Task: estimate the SOGGA result for a neutral vacancy on the O sublattice (V<sub>O</sub>) (site 4 of 4) in HZn<sub>2</sub>BO<sub>4</sub> in #4 (pure-element reservoirs, 32-atom supercell) (remark: doubtful: it includes the strain energy of another functional's geometry).
Answer: defect formation enthalpy ΔH<sub>f</sub> 4.98 eV